DFT results

Ti₄CO₂ (space group Cmmm)
functional: r2SCAN+rVV10
V/N: 11 A^3/atom

Li₅SbSe (space group I4₁md)
functional: r2SCAN
magnetic moment per atom: 0.0 μ_B/atom